DFT results

BAs(110) [F-43m] grown on Ag2O(110) [Pn-3m] | r2SCAN+rVV10 with HSE06 band edges | VBO (BAs − Ag2O) 0.60 eV | CBO (BAs − Ag2O) 1.33 eV
In0.9375Al0.0625As0.5625P0.4375–In0.4375Ga0.5625As0.8125P0.1875 heterointerface, strained to InP (001) | HSE06 + SOC | CBO (In0.4375Ga0.5625As0.8125P0.1875 − In0.9375Al0.0625As0.5625P0.4375) -0.023 eV | VBO (In0.9375Al0.0625As0.5625P0.4375 − In0.4375Ga0.5625As0.8125P0.1875) -0.114 eV | computed band gap of In0.9375Al0.0625As0.5625P0.4375 0.893 eV | computed band gap of In0.4375Ga0.5625As0.8125P0.1875 0.755 eV
RbN3(001) [I4/mcm] grown on Na2Te(111) [Fm-3m] | r2SCAN+rVV10 with HSE06 band edges | VBO (RbN3 − Na2Te) -0.58 eV | CBO (RbN3 − Na2Te) 2.26 eV
Hg0.3125Cd0.3125Mg0.375Se/GaSb on GaSb(110) | HSE06 + SOC (remark: this method failed a lab check: barrier for electrons) | CBO (GaSb − Hg0.3125Cd0.3125Mg0.375Se) 0.545 eV
CuCl(100) [F-43m] grown on ZnSiAs2(100) [I-42d], lattice match 3 | r2SCAN+rVV10 with dielectric-dependent hybrid r2SCAN band edges (remark: this method missed its lab check) | VBO (CuCl − ZnSiAs2) -1.03 eV | CBO (CuCl − ZnSiAs2) 0.24 eV
IrF3(10-14) [R-3c] grown on Ge(110) [Fd-3m] | r2SCAN+rVV10 with HSE06 band edges | VBO (IrF3 − Ge) -0.83 eV | CBO (IrF3 − Ge) 1.73 eV
Ta5B6 on 3C-SiC(001) | r2SCAN with HSE06 band edges (remark: this method failed its lab check) | φ_Bn 0.97 eV | φ_Bp 1.25 eV
BaTi2O5(10-1) [C2] grown on BaTiO3(010) [Amm2] | r2SCAN+rVV10 with HSE06 band edges | VBO (BaTi2O5 − BaTiO3) 0.21 eV | CBO (BaTi2O5 − BaTiO3) 0.27 eV
monolayer MoTe2 stacked on monolayer ZrSe3 | r2SCAN+rVV10 with HSE06 band edges | CBO (MoTe2 − ZrSe3) 0.816 eV
Ru2Si on InP(001) | r2SCAN | interfacial energy 0.59 J/m²
Ti2C(111) [Fd-3m]/Ba5Nb4O15(0001) [P-3m1] interface | r2SCAN+rVV10 | shortest nearest-neighbor distance across the interface 1.93 Å | interface dipole (ID) 2.41 eV
BeTe(110) [F-43m] grown on CdSiAs2(110) [I-42d], lattice match 3 | r2SCAN+rVV10 with dielectric-dependent hybrid r2SCAN band edges (remark: this method missed its lab check) | VBO (BeTe − CdSiAs2) -0.26 eV | CBO (BeTe − CdSiAs2) 0.92 eV
amorphous B0.8Mg0.2O1.4 on 4H-SiC | r2SCAN with hybrid band edges (remark: a learned potential made the glass) | valence-band offset ΔE_v (barrier for holes) 3.521 eV
HfPdSn(110) [F-43m]/RaF2(110) [Fm-3m] interface | r2SCAN+rVV10 | ideal work of separation 1.38 J/m² | shortest nearest-neighbor distance across the interface 2.00 Å | interface dipole (ID) 1.59 eV
SrRuO3(010) [Pnma]/LaOF(001) [P4/nmm] | r2SCAN+rVV10 with HSE06 band edges (remark: this method failed a lab check: a barrier's change between two metals on one substrate) | φ_Bn 4.70 eV | φ_Bp 1.69 eV
LaAlO3–YAl0.75Sc0.25O3 heterointerface, strained to LaAlO3 (001) | a dielectric-dependent hybrid + SOC | VBO (LaAlO3 − YAl0.75Sc0.25O3) 0.115 eV | computed band gap of LaAlO3 5.680 eV | computed band gap of YAl0.75Sc0.25O3 7.420 eV
ScPd3(111) [Pm-3m]/CaPtF6(01-12) [R-3] interface | r2SCAN+rVV10 (remark: this method failed a lab check: work of separation) | ideal work of separation 2.62 J/m²
Ru(0001) on an In2O3(110) (bixbyite structure) substrate | r2SCAN+rVV10 with HSE06 band edges | φ_Bn -0.22 eV
Y3Tl on amorphous ZrO2 | r2SCAN (remark: a learned potential made the glass) | Φ_m of the separated electrode 3.121 eV
Hg0.25Mg0.75S/Hg0.3125Zn0.6875S on GaAs(001) | HSE06 + SOC | CBO (Hg0.3125Zn0.6875S − Hg0.25Mg0.75S) -0.315 eV | VBO (Hg0.25Mg0.75S − Hg0.3125Zn0.6875S) -0.594 eV | computed band gap of Hg0.25Mg0.75S 2.880 eV | computed band gap of Hg0.3125Zn0.6875S 1.971 eV
W(110) on a Zr-terminated CaZrO3(010) (orthorhombic perovskite type) substrate | r2SCAN+rVV10 with HSE06 band edges | φ_Bn 1.94 eV
PtGa2 on Si(001) | r2SCAN with HSE06 band edges (remark: this method failed its lab check) | φ_Bn 0.75 eV | φ_Bp 0.37 eV
Ir(001) on AlN(11−20) (wurtzite structure) | r2SCAN+rVV10 | metal–substrate distance 2.08 Å
TiAl(101) on a LiCl(001) (rock salt type) substrate | r2SCAN+rVV10 | metal–substrate distance 2.41 Å